First-principles data

Q: What does B3LYP-D4/C-PCM with no outer waters give for [Ni(NO3)(H2O)5]+ (solvent: water) (octahedral, triplet, ligand bound by 1 O; ligand, in any protonation state: nitrate)?
A: The max. harmonic vib. freq. is 3823 1/cm.

Q: What does r2SCAN-D4//ωB97X-D3(BJ) give for the gas-phase dissociative ionization e⁻ + SiH3CH2SiH2Me → SiH3CH2SiHCH3⁺ (rearranged) + H + 2 e⁻ (parent molecule: 1,3-disilabutane) (remark: not checked against measurements)?
A: The reaction threshold energy from thermochemistry at 0 K is 10.04 eV.

Q: What does rev-vdW-DF2//r2SCAN+rVV10 give for MoO2Cl2 adsorbed on hydroxylated monoclinic HfO2(-111), with 2.3 terminal OH, 2.3 bridging OH and 2.3 H2O per nm² (coverage 0.76 per nm², intact) (remark: not checked against measurements; a bond of the surface opens)?
A: The adsorption energy E_ads (negative = exothermic) is -1.79 eV.

Q: What does r2SCAN+rVV10 give for a surface Ru atom (bonded to 9 Ru, and to O and C of the adsorbate; 1.2 Å below the adsorbate-free surface's top heavy atom; one of 2 alike) beside intact adsorbed CoCp(CO)2 on Ru(0001) surface with a 1/4 ML p(2×2) oxygen adlayer in hcp hollow sites (coverage 0.99 per nm²)?
A: The d_min(Ru–Ru) is 2.55 Å, the longest Ru–Ru bond length is 2.76 Å, the interatomic distance of the Ru-O bond (substrate to adsorbate) is 2.17 Å and the interatomic distance of the Ru-C bond (substrate to adsorbate) is 2.18 Å.

Task: estimate the B2GP-PLYP-D3(BJ)//ωB97X-D3(BJ) result for the gas-phase ion-pair formation e⁻ + TaCl5(NMe3) → TaCl5⁻ + NMe3⁺ + e⁻ (remark: not checked against measurements).
Answer: reaction threshold energy from thermochemistry at 0 K 6.45 eV

Q: What does HSE06 on r2SCAN geometries give for shear displacement of 1/2[110] across the (001) slip plane in cubic boron arsenide (BAs) (space group #216) (between atomic planes 1.20 Å apart) (remark: not checked against measurements)?
A: The unstable SFE with out-of-plane relaxation only is 5322 mJ/m².

Task: estimate the transition-state theory on r2SCAN+rVV10 result for one HF molecule in PSG with a 1:8 P:Si atomic ratio (modeled as Si32P4O74) (at one cell's bottleneck, in a ring of 8 Si, 1 P and 9 O atoms, centred 2.24 Å from the nearest atom of the undisturbed glass, closest contact H to O 1.51 Å) (remark: not checked against measurements; the glass is a bond-switching model; uncertain by an order of magnitude or more; a real film may be far more permeable).
Answer: log10 of that cell's dilute-gas permeability in mol/(m s Pa) at 200 °C -15.9, log10 of that cell's dilute-gas permeability in mol/(m s Pa) at 400 °C -15.7 and log10 of that cell's dilute-gas permeability in mol/(m s Pa) at 900 °C -15.4

Task: estimate the ωB97M-V//ωB97X-D3(BJ) result for gaseous Ge(SiCl3)Cl2 (name: dichloro(trichlorosilyl)germanium) (remark: not checked against measurements).
Answer: adiabatic electron affinity 3.73 eV

Q: What does RPBE on r2SCAN+rVV10 geometries give for a metal-ferroelectric-metal stack of (111)-oriented Pca2_1 Hf0.5Zr0.5O2 and V(111) electrodes at zero bias (6 cation planes thick, ordered alloy, bcc V strained to fit the film, abrupt single-domain model, polarization counted from cubic fluorite) (remark: the same calculation in r2SCAN+rVV10 missed its lab check; an electrode reconstructed; includes any change in the interface's bonding)?
A: The ΔΦ_B for electrons (P away from electrode − P toward electrode) is -0.18 eV.

Task: estimate the HISS result for a V_O–F complex near the Si(001)/Al2O3 interface (0.2 Å into the amorphous Al2O3 from interface 1, the upper (001) face of Si against Al2O3) (remark: one site in one model; not checked against measurements).
Answer: ΔE_pass (molecular F2 reference, E_F at Si midgap, negative if exothermic) -3.64 eV and passivation energy with HF, releasing 1/2 H2 (negative if exothermic, Fermi level at Si midgap) -0.60 eV

Task: estimate the harmonic transition-state theory on optB88-vdW//rev-vdW-DF2 result for the dissociation step *Al(CH2CHCH2)(C2H5) → *Al(CH2CHCH2) + *C2H5 on the (110) facet of RhAl terminated by both Al and Rh (remark: the same calculation in rev-vdW-DF2 missed its lab check on barriers; the path may not begin at the reactant's pose).
Answer: log10(k_rev/s⁻¹) at 300 °C, per site at unit coverages 9.2

Task: estimate the RPBE//rev-vdW-DF2 result for the dissociation of adsorbed COH into adsorbed CO and adsorbed H on the Ru/Si-terminated (110) surface of CsCl-type RuSi.
Answer: intrinsic activation energy of the surface step, from the adsorbed reactant 0.62 eV

Task: estimate the RPBE//rev-vdW-DF2 result for SiCl3_ad on the Si termination of tetragonal MoSi2(112) already bearing F adatoms at an areal density of 16.9 nm⁻² (1.24 nm² cell) (remark: the same calculation in rev-vdW-DF2 missed its lab check on clean surfaces; the surface itself rearranges; the layer rearranges into a higher form than its reference, and a lower one may exist; may include a further rebuilding of the surface).
Answer: formation energy taking HCl(g), SiH4(g) and H2(g) as reference states -0.23 eV

Task: estimate the r2SCAN meta-GGA result for Au diffusing by the vacancy mechanism in cubic cobalt disilicide (CoSi2) (space group #225) (on Si's site, paired with a vacancy of Si).
Answer: Q_B(Au, TS) from Bader charge analysis -0.83 e, transition-state gold magnetic moment 0.0 μB, relaxation volume at the saddle point -2.0 Å^3, d_min(Au-Si) at the TS 2.45 Å and d_min(Au-Co) at the TS 2.54 Å

Q: What does PBEsol ΔSCF on r2SCAN geometries give for an added O atom (bonded to 5 Ta at 2.11 to 2.54 Å; in the electrode's outer plane) at O on N's site (in the electrode's outer plane) in a stack of monoclinic HfO2(001) between TaN(001) electrodes (remark: atoms' shifts narrowly missed their lab check; one small model of the interface; the stack has a lower, rebuilt form; the oxide's binding energies are probably too high)?
A: The O 1s BE (vs. E_F, calibrated to one measured line) is 531.82 eV.

Q: What does RPBE ΔSCF on r2SCAN+rVV10 geometries give for a C atom (in C2H5; bonded to 3 H and C, and to Ru of the surface; one of 2 alike) of reacted GaEt3 (split into C2H5Ga (on Al and Ru) and 2 × C2H5 (on Ru)) on clean RuAl(110) slab (coverage 1.00 per nm²) (remark: its lab check passed, but had no case like this; other products may be lower)?
A: The C 1s BE (vs. E_F, one-point calibration to experiment) is 285.26 eV.

Q: What does r2SCAN+rVV10 give for a vacancy of N in free-standing monolayer ZrNCl (β) (remark: a shallow level, mostly set by the cell's size; depends on the cell's size; such values missed their lab check)?
A: The E(1+/0) - E_VBM is 1.87 eV, the E_CBM - E(1+/0) is 0.32 eV and the vacuum-aligned ε(+1/0) is -5.07 eV.

Q: What does r2SCAN meta-GGA give for an O atom (bonded to 2 In and 2 Zn; 3.52 Å from the defect) at an O vacancy (charge +2; the missing O was bonded to 2 In and 1 Zn; nearest metals In at 2.6 Å, In at 2.6 Å, Zn at 2.9 Å, Ga at 3.1 Å and In at 3.5 Å) in amorphous InGaZnO_x (In/Ga/Zn molar ratio 3/1/1) (remark: such values missed their lab check; a learned potential made the glass; includes a lasting rearrangement of the glass)?
A: The oxygen-17 quadrupolar coupling C_Q is 3.13 MHz and the quadrupolar asymmetry is 0.85.

Q: What does DFT-LDA give for anatase TiO2 ((001) film at -1% biaxial strain, space group I41/amd) (remark: not checked against measurements)?
A: The strain energy with respect to the stress-free structure is 6.1 meV per formula unit and the avg. in-plane stress (tensile +, compressive −) is -2.9 GPa.

Task: estimate the rev-vdW-DF2 result for C in place of one Zr atom 4.3 Å below the Si-terminated ZrSi2(021) surface (axes c < a < b, C relaxes off the site) (remark: this method missed its lab check on pure metals).
Answer: substitutional incorporation energy (C supplied by gaseous CH4 minus 2 H2, displaced Zr going to crystalline Zr) 5.97 eV and segregation energy relative to the equivalent site 4.6 Å below the surface (negative if this site is favored) -0.42 eV

Task: estimate the r2SCAN + SOC + Boltzmann transport with a constant mean free path result for orthorhombic C4Lu4Ni13 (space group #65) (r2SCAN structure, axes c < a < b) (remark: the same calculation in r2SCAN missed its lab check; a component's sign depends on the scattering that is assumed).
Answer: ordinary Hall effect (OHE) coefficient in a weak a-axis magnetic field at 295 K (negative for electrons) -0.802 ×10⁻¹⁰ m³/C, 295 K ordinary Hall coeff. (low field, B along b, − for electrons, + for holes) 4.31 ×10⁻¹⁰ m³/C, low-field ordinary R_H (295 K, H ∥ c) 0.154 ×10⁻¹⁰ m³/C and 295 K ordinary Hall coeff. (low field, avg. over directions, − for electrons, + for holes) 1.22 ×10⁻¹⁰ m³/C

Task: estimate the scalar-relativistic Hartree-Fock result for an isolated pair of neutral Y and Nb atoms (lowest electronic state found, relative to the separate atoms) (remark: not checked against measurements).
Answer: E_int at R = 1.4 Å 36.74 eV, E_int at R = 1.5 Å 23.98 eV, E_int at R = 1.6 Å 15.65 eV, E_int at R = 1.8 Å 6.902 eV, E_int at R = 2 Å 3.262 eV and E_int at R = 2.2 Å 1.397 eV

Task: estimate the ωB97M-V/SMD//B3LYP-D4 result for the transition state in the aqueous cleavage of the Si-Cl bond of Si(OSiH3)2(OH)-Cl (a cluster model of SiO2 with leftover Cl) by OH⁻ (3 further explicit waters, etchant at 1 mol/L, direct path with no adduct; at this point: Si-O forms, Si-Cl breaks and 3 H transfers).
Answer: Si-Cl WBO (bond to leaving group) 0.52, q_IAO(central Si) 1.74 e, q_IAO(leaving Cl) -0.56 e and Wiberg bond index (WBI) for the incipient Si–O bond 0.26

Task: estimate the RPBE result for C segregated to the coincidence interface between Rh(111) and TiN(001) (one solute atom per 1.00 nm², matched at 16:11 surface cells, rotated by 4.3°, TiN strained by 2.4% and -0.8%) (remark: the same calculation in r2SCAN missed its lab check; an idealized interface, with no sites tried inside the TiN).
Answer: Δ(2γ_int) per solute atom in the Rice-Wang model, solute on the Rh fracture surface (negative = embrittling) -0.12 eV

Q: What does ωB97M-V without VV10//ωB97X-D3(BJ) give for gaseous AgCl(NH3) (name: amminechlorosilver)?
A: The μ_tot is 9.75 D.

Q: What does r2SCAN+rVV10 give for the reaction Si-O + NH3 → Si-NH2 + H-O of one molecule with one Si-O bond in amorphous MgSiO3 (at one 1.63 Å bond picked as typical, with the attacked Si bonded to 4 O, and the leaving O to 2 Si at an angle of 125° to the bond) (remark: barely checked against measurements; a learned potential made the glass; other bonds change too; probably about 0.2 eV too low, to judge by coupled cluster on molecules; the search is unsure in glasses with a metal; includes the molecule's move from another atom, where it may react more easily)?
A: The transition-state energy above the molecule's lowest state beside the bond is 3.85 eV.

Q: What does B2GP-PLYP-D3(BJ)//ωB97X-D3(BJ) give for the dissociation of gaseous MnI(CO)2 into MnI(CO) and CO (remark: not checked against measurements; spin-contaminated)?
A: The bond cleavage energy at 0 K is 0.75 eV.

Task: estimate the ωB97M-V/SMD//B3LYP-D4 with no outer waters result for the aqueous conversion of [Co(NO2)(H2O)4]⁺ (distorted octahedral, quartet, ligand bound by 2 O) to [Co(NO2)(H2O)5]⁺ (octahedral, quartet, ligand bound by 1 N) (balanced by liquid water; ligand, in any protonation state: nitrite) (remark: not checked against measurements).
Answer: ΔG°(25 °C) 10.6 kJ/mol

Q: What does rev-vdW-DF2 give for a 4-layer WSe2 slab with stacking order AbA BcB CaC AbA (sites lettered from the bottom, anions in capitals) (remark: not checked against measurements)?
A: The average electrostatic potential at the atoms of layer 2 relative to those of layer 1 (layers numbered from the bottom) is -42.8 mV, the average electrostatic potential at the atoms of layer 3 relative to those of layer 2 (layers numbered from the bottom) is -53.5 mV and the average electrostatic potential at the atoms of layer 4 relative to those of layer 3 (layers numbered from the bottom) is -62.2 mV.

Q: What does rev-vdW-DF2 give for Al(CH3)I2 adsorbed on Al-terminated θ-CuAl2(001) (remark: this method missed its lab check on binding energies)?
A: The ΔG_ads (harmonic approximation, 200 °C, 10 Pa) is -0.58 eV, the ΔG_ads (harmonic approximation, 300 °C, 10 Pa) is -0.31 eV and the ΔG_ads (harmonic approximation, 400 °C, 10 Pa) is -0.04 eV.

Task: estimate the rev-vdW-DF2 result for a 6-atom Cu cluster on CH3-terminated Si(111), with one CH3 per top-layer Si atom (lowest form found, unreacted with the surface) (remark: the same calculation in r2SCAN+rVV10 missed its lab check; an atom lies within the surface; may include a change of the surface itself; includes the cost of raising sunken adatoms to the surface).
Answer: binding energy of one atom to the rest of the adsorbed cluster, relative to an isolated adatom (positive if bound) 1.09 eV

Task: estimate the r2SCAN meta-GGA result for Sc_Al–H_i in wurtzite aluminum nitride (space group #186) (charge -1, Cs symmetry, local vibrational mode: the highest of 3, mainly a stretch of Sc-H).
Answer: harmonic vibrational frequency 1768 1/cm and harmonic LVM frequency ω after D-for-H substitution at the defect 1265 1/cm